r2SCAN+rVV10 run on α-quartz SiO2(0001) with 9.7 geminal silanols per nm², band of the Si-O stretch of OH bonded to Si (mixed with the bend of OH bonded to Si; motion of the slab's own bonds; the lower in wavenumber of 2 such; one mode per cell) at the reacting site after the step O-H* + HfCl4 → O-HfCl3* + HCl, 1.4 nm² cell (remark: the product may have lower forms) finished: mean length of the bonds involved in the stretch = 1.636 Å, Cartesian IFC between the bonded atoms in the bond direction = 24.9 eV/Å²
rev-vdW-DF2//r2SCAN+rVV10 run on otherwise clean Si0.5Ge0.5(001)-(2×1) coherently strained to Si (−2.0% strain), reaction SiHCl* → SiCl* + H* (decomposition of an adsorbed fragment; the group's H moves to a surface Ge atom that is bonded to its site) bridging neighbouring atoms of two dimers in one row (Si and Si), 2.36 nm² cell (remark: r2SCAN+rVV10 missed its lab check on barriers; one random arrangement of the alloy; the reference surface relaxed to a lower form) finished: Ea = 0.94 eV, Ea,rev = 0.66 eV
r2SCAN meta-GGA run on an O dangling bond (backed by one Si) with added CH3 near the interface of SiO2 on Si(001) (model 2), 3.8 Å into the amorphous SiO2 from interface 2 (remark: one site in one model; shallow levels aren't counted; a lower structure may be missing) finished: stable charge state throughout the Si band gap = 0.00 e
r2SCAN with half a core hole run on amorphous InGaZnO4 (cooled at 3 K/ps), O atom (of a hydroxyl; neighbours Ga at 1.88 Å (which has 4 O), In at 2.18 Å (6 O); H at 0.997 Å; 1.0 Å from the defect) at interstitial H (charge +1; as a hydroxyl; nearest metals Ga at 2.3 Å, In at 2.5 Å, In at 2.8 Å, In at 3.1 Å and Zn at 3.2 Å) (remark: such values missed their lab check; a learned potential made the glass) finished: shift in the O K-edge absorption threshold with respect to the same atom without the defect = 1.69 eV, shift of the intensity-weighted mean energy of the O K-edge absorption vs. the same atom with the defect absent = 1.62 eV
HSE06 ΔSCF on r2SCAN geometries run on HZO (Pc), substitutional yttrium impurity at the zirconium site adjacent to a substitutional tungsten impurity at the hafnium site (YZr–WHf), polar orthorhombic phase, Hf and Zr in alternate (001) planes, charge +1, atom: Y with 8 O at 2.21 to 3.00 Å, part of the defect (remark: such values missed their lab check, which had only other elements) finished: Y 3d core-level binding energy shift relative to substitutional Y on the Hf site in charge state -1 = 0.51 eV
harmonic transition-state theory on r2SCAN+rVV10//rev-vdW-DF2 run on surface reaction HCOOH(ads) + F(ads) → HCOO(ads) + HF(ads) on Ru(0001) bearing 11.8 preadsorbed F per nm², 1.02 nm² cell (remark: the same calculation in rev-vdW-DF2 missed its lab check on clean surfaces' barriers; an adsorbed state may be short-lived; only an estimate, as no saddle converged) finished: common logarithm of the rate constant of the back reaction in s⁻¹ per site, at 300 °C and unit coverages = 3.3
r2SCAN meta-GGA run on amorphous ternary oxide containing indium and gallium in a mole ratio of 1 to 2, O atom (bonded to 2 In and 1 Ga; 2.69 Å from the defect) at interstitial H (charge -1; as a hydroxyl; nearest metals Ga at 2.5 Å, In at 2.7 Å, Ga at 3.1 Å, In at 3.2 Å and Ga at 3.2 Å) (remark: such values missed their lab check; a learned potential made the glass; the structure isn't a minimum in HSE06; metals trap two of the electrons, and in HSE06 such forms are almost never as stable as charge +1; includes a lasting rearrangement of the glass) finished: nuclear quadrupole coupling constant C_Q of ¹⁷O = 5.88 MHz, quadrupolar asymmetry parameter ηQ = 0.49
BEEF-vdW on rev-vdW-DF2 geometries run on 4H-polytype SiC(0001) with every topmost Si atom bearing one OH, ordered monolayer of the silanetriol C11H26O3Si (O-H* + R-Si(OH)3 → O-Si(OH)2R* + H2O, R = undecyl), 4.07 molecules per nm², 1 per cell (remark: not checked against measurements; on the hexagonally stacked one of this polytype's two terraces; the silanes aren't cross-linked) finished: ΔE_rxn per molecule (vs uncoated surface + gas, negative if favourable) = -0.63 eV
RPBE run on diffusion of the interstitial C along the Σ3 (112)[1-10] symmetric tilt grain boundary in L12 Al3Sc (remark: not checked against measurements) finished: Em along [1-10] = 1.21 eV, Em along [11-1] = 1.85 eV, minimum migration barrier over directions, relative to the bulk value = -0.55 eV, migration barrier in the easiest direction minus the bulk's, plus the segregation energy = -1.23 eV
HSE06 hybrid DFT run on monoclinic zirconia, substitutional tantalum impurity at the zirconium site adjacent to a substitutional lanthanum impurity at the zirconium site (TaZr–LaZr), charge -1, spin 1/2, about C1 symmetry, nucleus: O with 3 Zr at 2.09 to 2.36 Å, 1 Ta at 2.23 Å and 1 O at 2.39 Å, 2.23 Å from the atom with the most spin finished: ¹⁷O isotropic hyperfine coupling constant = 0.29 MHz, electron–nuclear dipolar coupling constant T for ¹⁷O (A∥ = A_iso + 2T) = -3.29 MHz, spin density integrated over the atom's Voronoi cell = 0.035 electrons, p-orbital spin population in the atom's PAW sphere = 0.005 electrons
r2SCAN meta-GGA run on fluorite calcium fluoride, interstitial oxygen (O_i), in the lowest form on its migration path (remark: a rival form or path lies close; not checked against measurements) finished: V_rel (q = 0) = 8.7 Å3
r2SCAN+rVV10//rev-vdW-DF2 run on H2O(ads) → OH(ads) + H(ads) on RuAl(110) with mixed Al/Ru termination (remark: the same calculation in rev-vdW-DF2 missed its lab check; the slab's lower magnetic state isn't used) finished: activation barrier relative to the adsorbed reactant = 0.61 eV, energy of the activated complex relative to the reactant in the gas phase = -0.05 eV
PBEsol ΔSCF on r2SCAN+rVV10 geometries run on uncovered (111) face of platinum, O atom (in CO; bonded to C) of the adsorbed product of the step CoCp(CO)2 → Co(C5H5)(CO)* + CO*, coverage 0.94 per nm² (remark: its lab check passed, but had no case like this; not fully relaxed in its magnetic state; the product may have lower forms) finished: binding energy of the O 1s photoemission line (zero at the Fermi level, calibrated using one measured line) = 531.11 eV
harmonic transition-state theory on rev-vdW-DF2 run on the reaction Rh(CH2CHCH2)(CO)2* → Rh(CH2CHCH)(CO)2* + H* on Si-terminated MnP-type RhSi(011) (axes b < a < c) precovered with 20.2 Rh per nm², 1.58 nm² cell (remark: this method missed its lab check on clean surfaces' barriers; an adsorbed state may be short-lived; it may split as it lands; the barrier may be too high, as the path starts above the reactants' lowest state; may be too fast, as any rise to the separated fragments isn't counted) finished: log10 of the forward rate constant in s⁻¹ at 200 °C = 5.9, log10 of the forward rate constant in s⁻¹ at 300 °C = 7.3, log10 of the forward rate constant in s⁻¹ at 400 °C = 8.3
r2SCAN+rVV10 run on a-HfO2 with OH coverage of 6.7 nm⁻², C atom (in C4H10AlO; bonded to 3 H and C; one of 2 alike) of the adsorbed product of the step O-H* + AlMe2(OiPr) → O-AlMe(OiPr)* + CH4, coverage 0.84 per nm² (remark: one small patch, and a learned potential made the glass; the product may have lower forms) finished: C-H bond distance = 1.09 Å, internuclear distance of the carbon-carbon bond = 1.52 Å, height h above the top non-H atom of the adsorbate-free slab = 1.2 Å
PBEsol on HSE06 geometries run on wurtzite aluminum nitride (P63mc), substitutional magnesium impurity at the aluminum site adjacent to a substitutional beryllium impurity at the aluminum site (MgAl–BeAl), charge -1, spin 1/2, about Cs symmetry, nucleus: N with 3 Al at 1.84 to 1.87 Å and 1 Mg at 2.01 Å, 3.38 Å from the atom with the most spin, mean of 2 alike finished: ¹⁴N isotropic hyperfine coupling constant = 0.96 MHz, axial part b of the ¹⁴N hyperfine interaction (A∥ = a_iso + 2b) = 1.83 MHz, spin density integrated over the atom's Voronoi cell = 0.036 electrons